Task: estimate the DFT-r2SCAN result for Er3GaS6 in Cmc21.
Answer: ν of the strongest IR band 210 cm⁻¹, infrared intensity I_IR of the strongest IR-active phonon 774 km/mol, combined IR intensity of all vibrational modes 4067 km/mol and max. polar LO freq. 387 cm⁻¹

Q: What does r²SCAN and HSE06 give for Cu2UO2(PO4)2 in No. 12?
A: The ν of the strongest IR band is 1084 cm⁻¹, the infrared intensity I_IR of the strongest IR-active phonon is 3630 km/mol, the combined IR intensity of all vibrational modes is 13453 km/mol and the max. polar LO freq. is 1216 cm⁻¹.

Q: What does r²SCAN+rVV10 and r²SCAN give for MgCdTe2 in Amm2?
A: The ν of the strongest IR band is 229 cm⁻¹, the infrared intensity I_IR of the strongest IR-active phonon is 122 km/mol, the combined IR intensity of all vibrational modes is 615 km/mol and the max. polar LO freq. is 278 cm⁻¹.

Q: What does DFT-r2SCAN give for spinel Y2MgS4 in Fd-3m?
A: The ν of the strongest IR band is 201 cm⁻¹, the infrared intensity I_IR of the strongest IR-active phonon is 2137 km/mol, the combined IR intensity of all vibrational modes is 3591 km/mol and the max. polar LO freq. is 370 cm⁻¹.

Q: What does r²SCAN+rVV10 and r²SCAN give for Be(H2PO2)2 in P41212?
A: The ν of the strongest IR band is 1161 cm⁻¹, the infrared intensity I_IR of the strongest IR-active phonon is 805 km/mol, the combined IR intensity of all vibrational modes is 5217 km/mol and the max. polar LO freq. is 2483 cm⁻¹.

Q: What does r²SCAN+rVV10 and r²SCAN give for CsTbS2 in R-3m?
A: The ν of the strongest IR band is 172 cm⁻¹, the infrared intensity I_IR of the strongest IR-active phonon is 1131 km/mol, the combined IR intensity of all vibrational modes is 1462 km/mol and the max. polar LO freq. is 292 cm⁻¹.

Q: What does r²SCAN and HSE06 give for CaRu2O6 in No. 62?
A: The ν of the strongest IR band is 162 cm⁻¹, the infrared intensity I_IR of the strongest IR-active phonon is 3703 km/mol, the combined IR intensity of all vibrational modes is 21693 km/mol and the max. polar LO freq. is 807 cm⁻¹.

Task: estimate the DFT-r2SCAN result for NbO(PO4) in P4/n.
Answer: ν of the strongest IR band 1009 cm⁻¹, infrared intensity I_IR of the strongest IR-active phonon 5413 km/mol, combined IR intensity of all vibrational modes 10535 km/mol and max. polar LO freq. 1227 cm⁻¹

Q: What does r²SCAN+rVV10 and HSE06 give for MnC6O2N6H8 in No. 12?
A: The ν of the strongest IR band is 2257 cm⁻¹, the infrared intensity I_IR of the strongest IR-active phonon is 4641 km/mol, the combined IR intensity of all vibrational modes is 11421 km/mol and the max. polar LO freq. is 3434 cm⁻¹.

Q: What does r²SCAN+rVV10 and r²SCAN give for Ag3InAl2Se6 in No. 82?
A: The ν of the strongest IR band is 354 cm⁻¹, the infrared intensity I_IR of the strongest IR-active phonon is 725 km/mol, the combined IR intensity of all vibrational modes is 2615 km/mol and the max. polar LO freq. is 381 cm⁻¹.

Task: estimate the r²SCAN+U and HSE06 result for LaCr(PO4)2 in No. 147.
Answer: ν of the strongest IR band 1029 cm⁻¹, infrared intensity I_IR of the strongest IR-active phonon 5152 km/mol, combined IR intensity of all vibrational modes 10274 km/mol and max. polar LO freq. 1169 cm⁻¹

Task: estimate the r²SCAN+U and HSE06 result for Ba3Mn2V4O14F2 in C2/m.
Answer: ν of the strongest IR band 821 cm⁻¹, infrared intensity I_IR of the strongest IR-active phonon 3284 km/mol, combined IR intensity of all vibrational modes 15075 km/mol and max. polar LO freq. 962 cm⁻¹

Task: estimate the r²SCAN+rVV10 and r²SCAN result for BiScS2 in P1.
Answer: ν of the strongest IR band 233 cm⁻¹, infrared intensity I_IR of the strongest IR-active phonon 685 km/mol, combined IR intensity of all vibrational modes 2775 km/mol and max. polar LO freq. 384 cm⁻¹

Q: What does DFT-r2SCAN give for TaTeO5 in No. 1?
A: The ν of the strongest IR band is 734 cm⁻¹, the infrared intensity I_IR of the strongest IR-active phonon is 1084 km/mol, the combined IR intensity of all vibrational modes is 10735 km/mol and the max. polar LO freq. is 948 cm⁻¹.

Task: estimate the DFT-r2SCAN result for X2-Sc2SiO5.
Answer: ν of the strongest IR band 615 cm⁻¹, infrared intensity I_IR of the strongest IR-active phonon 1010 km/mol, combined IR intensity of all vibrational modes 7899 km/mol and max. polar LO freq. 1051 cm⁻¹

Q: What does DFT-r2SCAN give for K4Na2TeO6 in P21/c?
A: The ν of the strongest IR band is 529 cm⁻¹, the infrared intensity I_IR of the strongest IR-active phonon is 660 km/mol, the combined IR intensity of all vibrational modes is 5149 km/mol and the max. polar LO freq. is 630 cm⁻¹.

Task: estimate the DFT-r2SCAN result for Li8GeO6 in No. 185.
Answer: ν of the strongest IR band 484 cm⁻¹, infrared intensity I_IR of the strongest IR-active phonon 1645 km/mol, combined IR intensity of all vibrational modes 6864 km/mol and max. polar LO freq. 820 cm⁻¹

Q: What does DFT-r2SCAN give for Li2HfF6 in No. 162?
A: The ν of the strongest IR band is 320 cm⁻¹, the infrared intensity I_IR of the strongest IR-active phonon is 1022 km/mol, the combined IR intensity of all vibrational modes is 2960 km/mol and the max. polar LO freq. is 607 cm⁻¹.

Task: estimate the DFT-r2SCAN result for BaIn2O4 in No. 62.
Answer: ν of the strongest IR band 314 cm⁻¹, infrared intensity I_IR of the strongest IR-active phonon 1317 km/mol, combined IR intensity of all vibrational modes 4840 km/mol and max. polar LO freq. 553 cm⁻¹

Task: estimate the DFT-r2SCAN result for BiSiF7 in P21.
Answer: ν of the strongest IR band 695 cm⁻¹, infrared intensity I_IR of the strongest IR-active phonon 885 km/mol, combined IR intensity of all vibrational modes 4416 km/mol and max. polar LO freq. 834 cm⁻¹

Task: estimate the r²SCAN+rVV10 and r²SCAN result for HgCd3Te4 in No. 215.
Answer: ν of the strongest IR band 135 cm⁻¹, infrared intensity I_IR of the strongest IR-active phonon 605 km/mol, combined IR intensity of all vibrational modes 1032 km/mol and max. polar LO freq. 161 cm⁻¹

Q: What does r²SCAN+rVV10 and r²SCAN give for CsDyS2 in No. 166?
A: The ν of the strongest IR band is 173 cm⁻¹, the infrared intensity I_IR of the strongest IR-active phonon is 1111 km/mol, the combined IR intensity of all vibrational modes is 1441 km/mol and the max. polar LO freq. is 293 cm⁻¹.

Q: What does DFT-r2SCAN give for Mg14CdZnO16 in No. 47?
A: The ν of the strongest IR band is 352 cm⁻¹, the infrared intensity I_IR of the strongest IR-active phonon is 4938 km/mol, the combined IR intensity of all vibrational modes is 19365 km/mol and the max. polar LO freq. is 709 cm⁻¹.

Q: What does DFT-r2SCAN give for BaGa4O7 in No. 176?
A: The ν of the strongest IR band is 450 cm⁻¹, the infrared intensity I_IR of the strongest IR-active phonon is 2132 km/mol, the combined IR intensity of all vibrational modes is 7596 km/mol and the max. polar LO freq. is 818 cm⁻¹.

Task: estimate the r²SCAN+U and PBEsol+U result for SrFeIrO6 in No. 149.
Answer: ν of the strongest IR band 431 cm⁻¹, infrared intensity I_IR of the strongest IR-active phonon 5304 km/mol, combined IR intensity of all vibrational modes 10062 km/mol and max. polar LO freq. 653 cm⁻¹

Task: estimate the r²SCAN+rVV10 and r²SCAN result for BTe in No. 166.
Answer: ν of the strongest IR band 487 cm⁻¹, infrared intensity I_IR of the strongest IR-active phonon 64.8 km/mol, combined IR intensity of all vibrational modes 65.1 km/mol and max. polar LO freq. 521 cm⁻¹

Task: estimate the r²SCAN and HSE06 result for CaNbF6 in No. 12.
Answer: ν of the strongest IR band 523 cm⁻¹, infrared intensity I_IR of the strongest IR-active phonon 799 km/mol, combined IR intensity of all vibrational modes 3057 km/mol and max. polar LO freq. 656 cm⁻¹

Task: estimate the DFT-r2SCAN result for Na2MgAlF7 in Imma.
Answer: ν of the strongest IR band 631 cm⁻¹, infrared intensity I_IR of the strongest IR-active phonon 376 km/mol, combined IR intensity of all vibrational modes 2688 km/mol and max. polar LO freq. 727 cm⁻¹

Q: What does DFT-r2SCAN give for B2CS in I-42d?
A: The ν of the strongest IR band is 967 cm⁻¹, the infrared intensity I_IR of the strongest IR-active phonon is 1226 km/mol, the combined IR intensity of all vibrational modes is 2424 km/mol and the max. polar LO freq. is 1064 cm⁻¹.

Q: What does r²SCAN+rVV10 and r²SCAN give for K2CuVSe4 in No. 70?
A: The ν of the strongest IR band is 375 cm⁻¹, the infrared intensity I_IR of the strongest IR-active phonon is 403 km/mol, the combined IR intensity of all vibrational modes is 941 km/mol and the max. polar LO freq. is 393 cm⁻¹.

Q: What does r²SCAN+rVV10 and r²SCAN give for PdSnS3 in No. 12?
A: The ν of the strongest IR band is 307 cm⁻¹, the infrared intensity I_IR of the strongest IR-active phonon is 338 km/mol, the combined IR intensity of all vibrational modes is 791 km/mol and the max. polar LO freq. is 386 cm⁻¹.

Q: What does r²SCAN+rVV10 and r²SCAN give for WMo2Te6 in No. 156?
A: The ν of the strongest IR band is 238 cm⁻¹, the infrared intensity I_IR of the strongest IR-active phonon is 299 km/mol, the combined IR intensity of all vibrational modes is 700 km/mol and the max. polar LO freq. is 293 cm⁻¹.